Relaxed structures from a DFT study of an Al vacancy near the interface of pseudomorphic Al0.25Ga0.75N on GaN(0001)

They can include metastable forms and reference structures, such as a clean host or a free molecule. Learned potentials proposed many of the starting structures, and made any amorphous part.

A periodic cell (Al19Ga140N160, charge +1, net moment 2 μB), relaxed in r2SCAN:
319
Lattice="12.7344 0 0 0 11.0283 0 0 0 25.7721" pbc="T T T"
N 3.201 1.826 0.64
N 0.024 1.825 0.688
N 6.385 1.827 0.709
N 9.573 1.827 0.664
N 1.613 4.575 0.676
N 4.785 4.577 0.686
N 7.975 4.583 0.713
N 11.165 4.582 0.703
N 0.018 7.341 0.657
N 3.198 7.342 0.704
N 6.381 7.337 0.668
N 9.568 7.343 0.712
N 1.61 10.102 0.694
N 4.789 10.096 0.709
N 7.977 10.096 0.717
N 11.159 10.098 0.706
Ga 1.616 0.912 1.333
Ga 4.785 0.911 1.335
Ga 7.983 0.912 1.341
Ga 11.159 0.912 1.335
Ga 0.022 3.663 1.335
Ga 3.198 3.656 1.329
Ga 6.379 3.667 1.344
Ga 9.57 3.66 1.339
Ga 1.602 6.417 1.326
Ga 4.792 6.419 1.332
Ga 7.97 6.425 1.342
Ga 11.165 6.425 1.336
Ga 0.018 9.174 1.333
Ga 3.196 9.178 1.346
Ga 6.382 9.17 1.342
Ga 9.568 9.179 1.354
N 1.604 0.913 3.284
N 4.781 0.913 3.287
N 7.97 0.914 3.293
N 11.153 0.913 3.288
N 0.011 3.667 3.287
N 3.192 3.665 3.282
N 6.374 3.67 3.293
N 9.561 3.667 3.291
N 1.598 6.423 3.281
N 4.784 6.424 3.286
N 7.966 6.427 3.294
N 11.154 6.426 3.289
N 0.01 9.181 3.286
N 3.19 9.182 3.294
N 6.375 9.18 3.293
N 9.561 9.184 3.301
Ga 0.01 1.831 3.928
Ga 3.192 1.831 3.933
Ga 6.374 1.831 3.929
Ga 9.561 1.831 3.934
Ga 1.601 4.587 3.927
Ga 4.781 4.588 3.929
Ga 7.967 4.588 3.93
Ga 11.153 4.588 3.928
Ga 0.01 7.344 3.93
Ga 3.19 7.342 3.926
Ga 6.373 7.344 3.935
Ga 9.56 7.344 3.932
Ga 1.599 10.103 3.929
Ga 4.783 10.103 3.93
Ga 7.966 10.103 3.933
Ga 11.154 10.103 3.931
N 0.002 1.835 5.884
N 3.184 1.835 5.886
N 6.367 1.835 5.884
N 9.552 1.834 5.887
N 1.593 4.592 5.882
N 4.775 4.592 5.884
N 7.959 4.591 5.885
N 11.144 4.591 5.883
N 0.002 7.35 5.884
N 3.184 7.349 5.882
N 6.367 7.349 5.888
N 9.552 7.349 5.886
N 1.593 10.107 5.884
N 4.776 10.107 5.885
N 7.959 10.106 5.887
N 11.145 10.107 5.886
Ga 1.592 0.916 6.524
Ga 4.775 0.916 6.524
Ga 7.958 0.916 6.524
Ga 11.143 0.917 6.523
Ga 0.001 3.673 6.522
Ga 3.184 3.674 6.523
Ga 6.367 3.673 6.523
Ga 9.551 3.674 6.522
Ga 1.593 6.43 6.521
Ga 4.774 6.43 6.523
Ga 7.959 6.43 6.523
Ga 11.143 6.43 6.521
Ga 0.001 9.188 6.522
Ga 3.184 9.188 6.523
Ga 6.366 9.188 6.524
Ga 9.55 9.188 6.523
N 1.585 0.92 8.481
N 4.767 0.92 8.48
N 7.949 0.921 8.48
N 11.134 0.921 8.48
N 3.177 3.677 8.479
N 6.359 3.677 8.482
N 9.542 3.678 8.478
N 12.728 3.677 8.481
N 1.586 6.435 8.477
N 4.768 6.434 8.48
N 7.951 6.434 8.479
N 11.135 6.435 8.476
N 3.177 9.193 8.482
N 6.359 9.193 8.481
N 9.542 9.193 8.482
N 12.728 9.193 8.479
Ga 3.176 1.84 9.115
Ga 6.357 1.838 9.118
Ga 9.54 1.84 9.113
Ga 12.726 1.838 9.115
Ga 1.586 4.598 9.113
Ga 4.767 4.597 9.117
Ga 7.95 4.597 9.116
Ga 11.132 4.598 9.111
Ga 3.177 7.354 9.115
Ga 6.359 7.356 9.114
Ga 9.542 7.353 9.113
Ga 12.727 7.354 9.109
Ga 1.584 10.112 9.117
Ga 4.769 10.113 9.118
Ga 7.948 10.113 9.118
Ga 11.135 10.111 9.113
N 3.168 1.844 11.074
N 6.347 1.84 11.078
N 9.53 1.843 11.071
N 12.718 1.84 11.077
N 1.581 4.603 11.073
N 4.76 4.601 11.077
N 7.943 4.601 11.075
N 11.123 4.602 11.07
N 3.171 7.359 11.075
N 6.353 7.362 11.071
N 9.535 7.355 11.072
N 12.72 7.358 11.066
N 1.577 10.117 11.081
N 4.763 10.12 11.08
N 7.939 10.119 11.079
N 11.129 10.116 11.074
Ga 1.579 0.928 11.709
Ga 4.756 0.928 11.719
Ga 7.937 0.928 11.717
Ga 11.119 0.925 11.704
Ga 3.17 3.681 11.712
Ga 6.351 3.678 11.705
Ga 9.533 3.681 11.708
Ga 12.718 3.686 11.69
Ga 1.577 6.442 11.705
Ga 4.763 6.441 11.709
Ga 7.941 6.44 11.708
Ga 11.128 6.441 11.704
Ga 3.173 9.197 11.704
Ga 6.349 9.197 11.717
Ga 9.532 9.196 11.696
Ga 12.718 9.194 11.703
N 12.71 3.688 13.641
N 9.525 9.2 13.648
N 1.598 0.95 13.688
N 7.952 0.95 13.687
N 11.078 0.945 13.672
N 4.711 0.952 13.691
N 3.163 3.649 13.677
N 9.527 3.65 13.672
N 6.346 3.675 13.658
N 1.543 6.465 13.665
N 4.788 6.463 13.67
N 7.906 6.46 13.672
N 11.153 6.462 13.667
N 3.17 9.205 13.665
N 6.338 9.173 13.686
N 12.713 9.166 13.672
Ga 6.327 1.845 14.317
Al 3.159 1.859 14.286
Al 9.515 1.85 14.273
Ga 12.696 1.854 14.253
Ga 1.571 4.61 14.279
Ga 4.758 4.608 14.289
Ga 7.934 4.604 14.286
Ga 11.117 4.607 14.277
Ga 3.167 7.359 14.286
Al 6.346 7.365 14.274
Ga 9.529 7.361 14.281
Al 12.715 7.359 14.266
Ga 1.57 10.113 14.268
Ga 4.755 10.133 14.313
Ga 7.936 10.121 14.291
Ga 11.116 10.115 14.277
N 9.503 1.849 16.172
N 3.124 1.86 16.215
N 12.681 1.888 16.239
N 1.526 4.596 16.221
N 4.796 4.594 16.231
N 7.903 4.584 16.245
N 11.146 4.588 16.238
N 3.166 7.404 16.244
N 6.35 7.375 16.169
N 9.531 7.399 16.24
N 12.713 7.367 16.161
N 11.086 10.1 16.239
N 6.293 1.871 16.305
N 1.597 10.102 16.261
N 4.717 10.136 16.296
N 7.967 10.108 16.253
Ga 1.535 0.938 16.738
Ga 11.081 0.925 16.828
Ga 9.524 3.683 16.843
Al 12.714 3.703 16.821
Ga 1.566 6.446 16.843
Ga 4.768 6.447 16.848
Ga 7.933 6.448 16.84
Ga 11.128 6.447 16.835
Al 3.17 9.197 16.845
Al 9.525 9.197 16.84
Ga 12.698 9.185 16.836
Ga 7.917 0.934 16.862
Ga 4.67 0.963 16.936
Ga 3.158 3.722 16.901
Al 6.337 3.693 16.854
Ga 6.349 9.2 16.852
N 6.364 3.695 18.744
N 12.732 3.673 18.713
N 3.175 9.207 18.736
N 9.538 9.2 18.735
N 11.066 0.937 18.787
N 7.936 0.956 18.824
N 9.542 3.646 18.802
N 3.187 3.847 18.759
N 1.527 6.494 18.794
N 4.828 6.513 18.798
N 7.927 6.464 18.799
N 11.168 6.458 18.796
N 6.369 9.177 18.812
N 12.715 9.172 18.797
N 4.609 0.971 19.045
Al 9.513 1.854 19.409
Ga 12.644 1.88 19.384
Ga 1.609 4.6 19.377
Ga 4.763 4.622 19.381
Ga 7.95 4.609 19.411
Ga 11.137 4.601 19.402
Ga 3.176 7.332 19.397
Al 6.38 7.367 19.41
Ga 9.545 7.364 19.408
Al 12.72 7.354 19.407
Ga 1.597 10.038 19.421
Ga 7.961 10.121 19.424
Ga 11.117 10.11 19.409
Ga 6.346 1.909 19.477
Ga 4.769 10.042 19.463
N 3.342 1.278 19.687
N 3.339 1.668 21.072
N 9.586 1.832 21.293
N 0.054 1.854 21.312
N 1.581 4.551 21.34
N 4.853 4.571 21.347
N 0.014 7.341 21.292
N 6.394 7.336 21.298
N 1.644 10.068 21.343
N 6.423 1.874 21.409
N 7.954 4.569 21.367
N 11.2 4.563 21.354
N 3.197 7.372 21.355
N 9.569 7.382 21.364
N 4.781 10.035 21.396
N 8.014 10.083 21.376
N 11.126 10.082 21.36
Ga 3.232 3.654 21.839
Ga 1.645 0.892 21.909
Al 0.03 3.669 21.95
Ga 4.885 0.853 21.994
Ga 8.016 0.91 21.992
Ga 11.162 0.906 21.965
Al 6.4 3.68 21.987
Ga 9.574 3.663 21.975
Ga 1.603 6.416 21.961
Ga 4.803 6.426 21.966
Ga 7.976 6.425 21.978
Ga 11.164 6.424 21.971
Ga 6.411 9.146 21.995
Ga 0.003 9.163 21.973
Al 3.21 9.157 21.982
Al 9.57 9.177 21.978
N 3.211 3.587 23.828
N 0.019 3.654 23.836
N 1.669 0.929 23.86
N 4.771 0.917 23.919
N 8.025 0.924 23.938
N 11.14 0.928 23.912
N 9.574 3.624 23.925
N 6.395 3.666 23.869
N 1.577 6.431 23.912
N 4.827 6.437 23.919
N 7.946 6.441 23.929
N 11.198 6.439 23.922
N 0.023 9.138 23.918
N 6.393 9.132 23.94
N 3.2 9.172 23.861
N 9.574 9.178 23.865
Ga 0.034 1.829 24.512
Al 3.214 1.821 24.518
Ga 6.4 1.834 24.538
Al 9.581 1.828 24.544
Ga 1.62 4.561 24.491
Ga 4.791 4.569 24.504
Ga 7.98 4.583 24.54
Ga 11.171 4.578 24.527
Al 0.022 7.334 24.535
Ga 3.2 7.334 24.53
Al 6.386 7.331 24.548
Ga 9.572 7.343 24.537
Ga 1.619 10.096 24.52
Ga 4.793 10.081 24.539
Ga 7.988 10.091 24.546
Ga 11.161 10.094 24.532

A periodic cell (Al19Ga140N160, charge +2, net moment 1 μB), relaxed in r2SCAN:
319
Lattice="12.7344 0 0 0 11.0283 0 0 0 25.7721" pbc="T T T"
N 0 1.839 0.718
N 3.184 1.837 0.663
N 6.368 1.839 0.719
N 9.551 1.838 0.673
N 1.59 4.594 0.719
N 4.777 4.594 0.719
N 7.958 4.594 0.718
N 11.144 4.594 0.718
N 0 7.352 0.673
N 3.184 7.353 0.719
N 6.367 7.352 0.673
N 9.551 7.354 0.716
N 1.593 10.107 0.717
N 4.774 10.107 0.718
N 7.961 10.108 0.717
N 11.141 10.108 0.716
Ga 1.599 0.922 1.339
Ga 4.77 0.922 1.339
Ga 7.966 0.92 1.342
Ga 11.137 0.921 1.342
Ga 3.184 3.668 1.34
Ga 9.551 3.67 1.342
Ga 1.586 6.437 1.343
Ga 4.782 6.437 1.343
Ga 7.955 6.436 1.341
Ga 11.147 6.436 1.341
Ga -0.001 9.184 1.342
Ga 6.369 9.183 1.342
Ga -0.001 3.676 1.353
Ga 6.369 3.676 1.354
Ga 3.184 9.189 1.354
Ga 9.552 9.189 1.353
N 1.593 0.92 3.294
N 4.771 0.92 3.295
N 7.959 0.92 3.297
N 11.139 0.92 3.296
N 3.182 3.673 3.295
N 6.365 3.676 3.304
N 9.549 3.674 3.297
N 12.733 3.676 3.304
N 1.588 6.434 3.297
N 4.776 6.434 3.297
N 7.955 6.434 3.297
N 11.143 6.434 3.296
N 3.182 9.19 3.304
N 6.365 9.188 3.297
N 9.549 9.19 3.303
N 12.733 9.188 3.296
Ga 3.181 1.838 3.938
Ga 6.364 1.837 3.934
Ga 9.548 1.838 3.938
Ga 12.732 1.837 3.934
Ga 1.59 4.595 3.934
Ga 4.771 4.595 3.934
Ga 7.957 4.596 3.935
Ga 11.139 4.596 3.934
Ga 3.18 7.351 3.935
Ga 6.364 7.352 3.938
Ga 9.548 7.351 3.934
Ga 12.731 7.352 3.938
Ga 1.588 10.11 3.934
Ga 4.773 10.11 3.934
Ga 7.955 10.109 3.934
Ga 11.14 10.11 3.934
N 0 1.837 5.887
N 3.183 1.837 5.889
N 6.367 1.837 5.887
N 9.55 1.837 5.889
N 1.592 4.594 5.887
N 4.774 4.594 5.887
N 7.959 4.595 5.887
N 11.142 4.595 5.887
N 0 7.352 5.889
N 3.183 7.351 5.888
N 6.367 7.352 5.889
N 9.55 7.351 5.887
N 1.591 10.109 5.887
N 4.775 10.109 5.887
N 7.958 10.109 5.887
N 11.143 10.109 5.887
Ga 1.593 0.918 6.527
Ga 4.777 0.918 6.527
Ga 7.96 0.918 6.527
Ga 11.144 0.918 6.527
Ga 0.002 3.675 6.527
Ga 3.185 3.675 6.527
Ga 6.369 3.675 6.527
Ga 9.552 3.676 6.526
Ga 1.593 6.432 6.527
Ga 4.777 6.432 6.527
Ga 7.961 6.432 6.527
Ga 11.143 6.432 6.527
Ga 0.001 9.19 6.527
Ga 3.185 9.19 6.527
Ga 6.369 9.19 6.527
Ga 9.552 9.189 6.527
N 1.59 0.918 8.478
N 4.774 0.918 8.478
N 7.957 0.918 8.477
N 11.141 0.918 8.477
N 3.182 3.675 8.478
N 6.365 3.675 8.48
N 9.549 3.676 8.476
N 12.733 3.676 8.48
N 1.59 6.432 8.477
N 4.774 6.432 8.477
N 7.958 6.433 8.477
N 11.14 6.433 8.477
N 3.182 9.19 8.48
N 6.365 9.19 8.477
N 9.549 9.19 8.479
N 12.733 9.19 8.477
Ga 3.18 1.838 9.117
Ga 6.364 1.836 9.118
Ga 9.547 1.838 9.115
Ga 12.731 1.836 9.118
Ga 1.59 4.596 9.118
Ga 4.771 4.595 9.118
Ga 7.957 4.596 9.117
Ga 11.137 4.596 9.117
Ga 3.18 7.35 9.117
Ga 6.364 7.352 9.116
Ga 9.547 7.351 9.118
Ga 12.731 7.352 9.115
Ga 1.587 10.11 9.118
Ga 4.774 10.11 9.118
Ga 7.955 10.109 9.118
Ga 11.14 10.109 9.118
N 3.182 1.837 11.067
N 6.366 1.834 11.071
N 9.549 1.838 11.064
N 12.733 1.834 11.07
N 1.593 4.596 11.07
N 4.771 4.596 11.071
N 7.961 4.596 11.069
N 11.138 4.596 11.068
N 3.182 7.348 11.068
N 9.549 7.349 11.07
N 6.366 7.351 11.064
N 12.732 7.351 11.064
N 1.587 10.11 11.071
N 4.777 10.11 11.071
N 7.956 10.11 11.069
N 11.143 10.11 11.069
Ga 1.592 0.919 11.71
Ga 4.774 0.918 11.71
Ga 7.961 0.918 11.709
Ga 11.139 0.918 11.708
Ga 3.183 3.674 11.71
Ga 6.368 3.676 11.696
Ga 9.55 3.674 11.71
Ga 12.732 3.676 11.695
Ga 1.589 6.435 11.708
Ga 4.777 6.435 11.708
Ga 7.957 6.433 11.711
Ga 11.143 6.433 11.71
Ga 3.183 9.188 11.695
Ga 6.368 9.187 11.709
Ga 9.55 9.189 11.7
Ga 12.732 9.187 11.709
N 6.368 3.677 13.64
N 12.729 3.677 13.639
N 3.182 9.185 13.64
N 9.549 9.19 13.645
N 1.621 0.936 13.672
N 4.743 0.935 13.672
N 7.99 0.935 13.666
N 11.108 0.935 13.666
N 3.182 3.64 13.672
N 9.549 3.64 13.668
N 1.558 6.452 13.666
N 4.805 6.452 13.666
N 7.927 6.45 13.668
N 11.171 6.45 13.668
N 6.368 9.153 13.666
N 12.73 9.153 13.666
Al 3.182 1.837 14.26
Ga 6.371 1.84 14.274
Al 9.549 1.838 14.27
Ga 12.726 1.841 14.273
Ga 1.583 4.598 14.273
Ga 4.779 4.598 14.274
Ga 7.959 4.596 14.284
Ga 11.138 4.596 14.283
Ga 3.182 7.349 14.283
Al 6.368 7.351 14.27
Ga 9.549 7.353 14.284
Al 12.73 7.351 14.27
Ga 1.589 10.101 14.273
Ga 4.774 10.101 14.274
Ga 7.958 10.108 14.284
Ga 11.139 10.108 14.284
N 3.181 1.836 16.179
N 9.549 1.839 16.165
N 6.369 1.877 16.232
N 12.727 1.878 16.23
N 1.552 4.577 16.231
N 4.811 4.577 16.232
N 7.927 4.577 16.241
N 11.17 4.578 16.241
N 3.182 7.382 16.243
N 6.367 7.35 16.165
N 9.549 7.389 16.241
N 12.731 7.351 16.165
N 1.623 10.082 16.23
N 4.741 10.082 16.231
N 7.987 10.092 16.242
N 11.111 10.092 16.242
Ga 1.59 0.918 16.796
Ga 4.771 0.918 16.798
Ga 7.966 0.922 16.839
Ga 11.132 0.923 16.838
Ga 3.181 3.672 16.798
Al 6.369 3.677 16.836
Ga 9.549 3.669 16.842
Al 12.728 3.677 16.834
Ga 1.58 6.437 16.839
Ga 4.783 6.436 16.84
Ga 7.954 6.436 16.843
Ga 11.144 6.437 16.842
Al 3.182 9.184 16.835
Ga 6.368 9.18 16.839
Al 9.549 9.19 16.84
Ga 12.73 9.18 16.839
N 1.375 0.793 18.718
N 4.987 0.792 18.723
N 6.374 3.68 18.735
N 12.723 3.681 18.734
N 3.18 3.923 18.723
N 3.183 9.178 18.735
N 9.55 9.191 18.734
N 8.005 0.936 18.801
N 11.094 0.937 18.8
N 9.549 3.638 18.803
N 7.93 6.45 18.803
N 1.547 6.466 18.802
N 4.817 6.465 18.802
N 11.168 6.451 18.802
N 6.38 9.139 18.801
N 12.72 9.141 18.8
Al 9.549 1.844 19.411
Ga 6.417 1.876 19.436
Ga 12.682 1.877 19.434
Ga 1.527 4.62 19.435
Ga 4.835 4.618 19.436
Ga 7.966 4.599 19.413
Ga 11.132 4.6 19.413
Ga 3.182 7.344 19.412
Al 6.382 7.348 19.411
Al 12.717 7.35 19.411
Ga 9.549 7.362 19.41
Ga 1.596 10.042 19.433
Ga 4.77 10.04 19.434
Ga 7.969 10.105 19.41
Ga 11.13 10.106 19.409
N 9.55 1.841 21.299
N 6.371 7.35 21.3
N 12.729 7.351 21.299
N 6.377 1.88 21.377
N 12.724 1.881 21.375
N 1.548 4.583 21.377
N 4.817 4.583 21.377
N 7.926 4.575 21.37
N 11.174 4.576 21.37
N 3.183 7.388 21.37
N 9.55 7.39 21.369
N 1.622 10.077 21.375
N 4.744 10.077 21.376
N 7.992 10.091 21.368
N 11.108 10.091 21.368
N 3.186 1.839 21.558
Ga 1.55 0.894 21.977
Ga 4.818 0.893 21.981
Ga 7.978 0.919 21.982
Ga 11.123 0.919 21.981
Ga 3.183 3.726 21.982
Al 6.373 3.679 21.991
Ga 9.55 3.669 21.98
Al 12.726 3.68 21.99
Ga 1.578 6.449 21.983
Ga 4.787 6.449 21.983
Ga 7.957 6.435 21.978
Ga 11.144 6.436 21.978
Al 3.183 9.184 21.989
Ga 6.38 9.174 21.982
Al 9.55 9.188 21.975
Ga 12.72 9.175 21.981
N 1.618 0.934 23.935
N 4.749 0.933 23.938
N 7.995 0.939 23.934
N 11.106 0.939 23.934
N 3.183 3.646 23.939
N 9.55 3.635 23.934
N 6.368 3.676 23.877
N 12.732 3.677 23.876
N 1.555 6.455 23.935
N 4.811 6.455 23.935
N 7.924 6.452 23.933
N 11.176 6.453 23.933
N 6.369 9.148 23.934
N 12.731 9.149 23.933
N 3.183 9.188 23.875
N 9.55 9.19 23.868
Al 3.184 1.838 24.534
Ga 6.374 1.844 24.542
Al 9.55 1.839 24.547
Ga 12.727 1.845 24.541
Ga 1.581 4.598 24.542
Ga 4.785 4.598 24.543
Ga 7.958 4.595 24.539
Ga 11.142 4.595 24.539
Ga 3.183 7.354 24.541
Al 6.37 7.351 24.547
Ga 9.55 7.357 24.535
Al 12.73 7.352 24.547
Ga 1.593 10.099 24.541
Ga 4.773 10.098 24.542
Ga 7.965 10.106 24.538
Ga 11.136 10.106 24.537

A periodic cell (Al19Ga140N160, charge +1), relaxed in r2SCAN:
319
Lattice="12.7344 0 0 0 11.0283 0 0 0 25.7721" pbc="T T T"
N -0.001 1.841 0.715
N 3.183 1.84 0.653
N 6.366 1.841 0.714
N 9.55 1.839 0.671
N 1.589 4.596 0.717
N 4.776 4.596 0.716
N 7.957 4.596 0.717
N 11.143 4.595 0.717
N 3.182 7.356 0.715
N 6.367 7.354 0.67
N 9.55 7.355 0.716
N 12.733 7.354 0.671
N 1.592 10.11 0.713
N 4.773 10.111 0.713
N 7.96 10.109 0.715
N 11.139 10.109 0.715
Ga 1.598 0.924 1.336
Ga 4.767 0.925 1.336
Ga 7.964 0.922 1.341
Ga 11.134 0.921 1.341
Ga 3.183 3.669 1.336
Ga 9.549 3.671 1.343
Ga 1.585 6.44 1.342
Ga 4.78 6.44 1.341
Ga 7.953 6.438 1.342
Ga 11.146 6.438 1.342
Ga 6.368 9.185 1.34
Ga 12.73 9.185 1.34
Ga 6.367 3.678 1.352
Ga 12.732 3.678 1.352
Ga 3.182 9.192 1.35
Ga 9.549 9.19 1.353
N 1.594 0.921 3.291
N 4.771 0.921 3.291
N 7.959 0.921 3.295
N 11.14 0.921 3.295
N -0.001 3.676 3.302
N 3.182 3.673 3.291
N 6.365 3.676 3.302
N 9.55 3.674 3.296
N 1.589 6.434 3.295
N 4.776 6.434 3.295
N 7.956 6.435 3.296
N 11.143 6.435 3.296
N -0.001 9.189 3.294
N 3.182 9.191 3.3
N 6.365 9.189 3.294
N 9.549 9.191 3.303
Ga -0.001 1.837 3.933
Ga 3.183 1.838 3.936
Ga 6.366 1.837 3.933
Ga 9.55 1.839 3.937
Ga 1.592 4.595 3.932
Ga 4.773 4.595 3.932
Ga 7.959 4.596 3.934
Ga 11.14 4.596 3.934
Ga 3.183 7.351 3.932
Ga 6.367 7.352 3.937
Ga 9.55 7.352 3.934
Ga 12.733 7.352 3.937
Ga 1.59 10.11 3.932
Ga 4.775 10.111 3.932
Ga 7.957 10.11 3.934
Ga 11.142 10.11 3.933
N 0 1.837 5.886
N 3.183 1.837 5.888
N 6.366 1.837 5.886
N 9.55 1.837 5.889
N 1.592 4.594 5.886
N 4.774 4.595 5.886
N 7.958 4.595 5.887
N 11.142 4.594 5.887
N 0 7.352 5.889
N 3.183 7.352 5.886
N 6.367 7.352 5.889
N 9.55 7.351 5.888
N 1.591 10.109 5.886
N 4.775 10.109 5.886
N 7.958 10.109 5.887
N 11.143 10.109 5.887
Ga 1.591 0.918 6.525
Ga 4.775 0.918 6.525
Ga 7.958 0.918 6.525
Ga 11.142 0.918 6.525
Ga -0.001 3.675 6.525
Ga 3.183 3.676 6.525
Ga 6.366 3.675 6.525
Ga 9.55 3.676 6.525
Ga 1.591 6.432 6.524
Ga 4.775 6.432 6.524
Ga 7.959 6.432 6.525
Ga 11.141 6.432 6.525
Ga -0.001 9.19 6.525
Ga 3.183 9.19 6.525
Ga 6.367 9.19 6.525
Ga 9.55 9.189 6.525
N 1.591 0.917 8.478
N 4.775 0.917 8.478
N 7.958 0.918 8.478
N 11.142 0.918 8.478
N -0.001 3.675 8.48
N 3.183 3.675 8.478
N 6.366 3.675 8.48
N 9.55 3.675 8.478
N 1.591 6.431 8.477
N 4.774 6.431 8.477
N 7.958 6.432 8.479
N 11.142 6.432 8.479
N -0.001 9.189 8.478
N 3.183 9.189 8.48
N 6.366 9.189 8.478
N 9.55 9.189 8.48
Ga -0.001 1.835 9.116
Ga 3.183 1.836 9.113
Ga 6.367 1.835 9.115
Ga 9.55 1.837 9.113
Ga 1.593 4.594 9.115
Ga 4.774 4.594 9.115
Ga 7.96 4.594 9.115
Ga 11.141 4.594 9.116
Ga 3.183 7.348 9.115
Ga 9.55 7.35 9.116
Ga 0 7.35 9.114
Ga 6.367 7.35 9.114
Ga 1.59 10.108 9.116
Ga 4.776 10.108 9.116
Ga 7.957 10.108 9.116
Ga 11.143 10.108 9.116
N 0 1.833 11.071
N 3.183 1.836 11.065
N 6.367 1.833 11.071
N 9.551 1.836 11.066
N 1.594 4.594 11.071
N 4.772 4.594 11.071
N 7.961 4.595 11.071
N 11.14 4.595 11.071
N 0 7.35 11.066
N 3.183 7.346 11.07
N 6.366 7.35 11.066
N 9.551 7.348 11.072
N 1.589 10.108 11.071
N 4.777 10.108 11.071
N 7.957 10.108 11.071
N 11.144 10.108 11.071
Ga 1.593 0.917 11.708
Ga 4.774 0.917 11.708
Ga 7.961 0.918 11.709
Ga 11.14 0.917 11.709
Ga -0.001 3.674 11.696
Ga 3.183 3.671 11.708
Ga 6.367 3.675 11.695
Ga 9.551 3.673 11.71
Ga 1.59 6.431 11.709
Ga 4.776 6.431 11.709
Ga 7.957 6.432 11.71
Ga 11.143 6.432 11.71
Ga -0.001 9.186 11.709
Ga 3.183 9.186 11.696
Ga 6.367 9.186 11.709
Ga 9.55 9.188 11.7
N -0.001 3.675 13.643
N 6.367 3.675 13.643
N 3.182 9.184 13.642
N 9.55 9.189 13.648
N 1.622 0.933 13.669
N 4.744 0.933 13.669
N 7.99 0.934 13.669
N 11.111 0.934 13.669
N 3.183 3.635 13.67
N 9.55 3.639 13.669
N 1.561 6.447 13.671
N 4.805 6.447 13.67
N 7.928 6.449 13.67
N 11.172 6.449 13.67
N 6.367 9.151 13.669
N 12.732 9.151 13.669
Ga -0.001 1.837 14.28
Al 3.183 1.833 14.268
Ga 6.368 1.837 14.279
Al 9.551 1.837 14.271
Ga 1.591 4.59 14.283
Ga 4.776 4.59 14.282
Ga 7.959 4.594 14.285
Ga 11.142 4.593 14.285
Al -0.001 7.348 14.273
Ga 3.183 7.347 14.286
Al 6.367 7.349 14.273
Ga 9.55 7.351 14.286
Ga 1.592 10.103 14.28
Ga 4.773 10.103 14.28
Ga 7.958 10.107 14.286
Ga 11.142 10.107 14.286
N 3.184 1.83 16.174
N 9.552 1.838 16.167
N 6.372 1.877 16.234
N 12.731 1.876 16.234
N 1.559 4.57 16.24
N 4.81 4.571 16.239
N 7.931 4.578 16.243
N 11.173 4.577 16.243
N 0 7.347 16.168
N 6.365 7.348 16.169
N 3.183 7.378 16.245
N 9.55 7.388 16.243
N 1.624 10.08 16.233
N 4.739 10.081 16.233
N 7.987 10.091 16.245
N 11.112 10.091 16.244
Ga 7.964 0.923 16.843
Ga 11.139 0.922 16.844
Al 6.371 3.675 16.84
Ga 9.552 3.669 16.845
Al 12.732 3.674 16.842
Ga 1.584 6.428 16.848
Ga 4.781 6.429 16.847
Ga 7.954 6.437 16.846
Ga 11.147 6.436 16.846
Ga 0 9.18 16.846
Al 3.181 9.182 16.838
Ga 6.363 9.182 16.845
Al 9.55 9.19 16.841
Ga 1.599 0.916 16.852
Ga 4.769 0.918 16.851
Ga 3.184 3.652 16.86
N 1.411 0.815 18.741
N 4.953 0.818 18.741
N 6.376 3.681 18.738
N 12.726 3.681 18.739
N 3.178 9.18 18.737
N 9.548 9.19 18.737
N 8.017 0.938 18.802
N 11.091 0.936 18.803
N 9.551 3.643 18.805
N 3.186 3.859 18.756
N 11.166 6.448 18.805
N 1.546 6.464 18.806
N 4.818 6.468 18.806
N 7.931 6.452 18.805
N 6.377 9.139 18.803
N 12.709 9.127 18.803
Ga 6.374 1.861 19.422
Al 9.552 1.856 19.42
Ga 12.732 1.864 19.425
Ga 1.57 4.591 19.424
Ga 4.797 4.593 19.424
Ga 7.96 4.597 19.413
Ga 11.142 4.596 19.413
Ga 3.179 7.348 19.41
Al 6.378 7.346 19.417
Al 12.718 7.343 19.416
Ga 9.55 7.36 19.412
Ga 1.59 10.085 19.416
Ga 4.758 10.088 19.42
Ga 7.963 10.109 19.409
Ga 11.134 10.108 19.41
N 9.55 1.845 21.304
N 6.372 7.353 21.303
N 12.726 7.352 21.303
N 6.378 1.882 21.374
N 12.722 1.883 21.376
N 1.549 4.587 21.378
N 4.817 4.588 21.378
N 7.927 4.579 21.372
N 11.173 4.579 21.372
N 3.182 7.39 21.37
N 9.549 7.393 21.37
N 1.617 10.081 21.372
N 4.743 10.081 21.374
N 7.991 10.094 21.367
N 11.106 10.094 21.368
N 3.182 1.849 21.544
Ga 1.574 0.911 21.95
Ga 4.791 0.912 21.949
Ga 7.972 0.923 21.977
Ga 11.128 0.923 21.978
Ga 3.182 3.703 21.961
Al 6.371 3.681 21.982
Ga 9.55 3.674 21.98
Al 12.728 3.681 21.983
Ga 1.579 6.447 21.978
Ga 4.784 6.448 21.978
Ga 7.955 6.438 21.978
Ga 11.143 6.438 21.979
Al 3.18 9.189 21.977
Ga 6.372 9.182 21.976
Al 9.549 9.192 21.974
Ga 12.724 9.18 21.976
N 1.614 0.935 23.936
N 4.751 0.935 23.935
N 7.995 0.941 23.932
N 11.104 0.94 23.933
N 9.549 3.638 23.935
N 3.182 3.656 23.944
N 6.367 3.679 23.873
N 12.731 3.68 23.874
N 1.553 6.459 23.934
N 4.811 6.46 23.933
N 7.924 6.455 23.933
N 11.174 6.455 23.934
N 3.181 9.191 23.87
N 6.369 9.151 23.931
N 9.549 9.192 23.867
N 12.729 9.15 23.931
Al 3.182 1.841 24.513
Ga 6.374 1.847 24.534
Al 9.55 1.841 24.546
Ga 12.724 1.846 24.534
Ga 1.579 4.603 24.537
Ga 4.786 4.603 24.537
Ga 7.957 4.597 24.538
Ga 11.141 4.597 24.539
Ga 3.182 7.356 24.537
Al 6.37 7.354 24.545
Ga 9.549 7.36 24.537
Al 12.729 7.354 24.545
Ga 1.591 10.1 24.532
Ga 4.772 10.1 24.532
Ga 7.963 10.109 24.536
Ga 11.135 10.108 24.536
